We ran r2SCAN+SOC on a neutral Ca vacancy (V_Ca) in CaMg2Rh (Pnma) (cell size N_atoms = 32) and found that its electronic density of states near the Fermi level (within about 0.4 eV) is 0.441 states/eV per atom.

We ran MVS on a ZrCoZn(10-10) slab (P-62m) (17.6 Å thick film) and found that its electronic density of states near the Fermi level (within about 0.2 eV) is 0.810 states/eV per atom.